LaInF6 [Fm-3m], biaxial ε∥ = +1%, (001) plane by vdW-DF3-opt1 → lowest zone-center optical phonon frequency (negative if imaginary) 21.72 cm⁻¹
ilmenite-type calcium tin oxide, -3% axial strain in the [11-20] direction by DFT-HSE06 (remark: without LO-TO splitting) → highest-frequency Γ mode without LO–TO splitting 642 cm⁻¹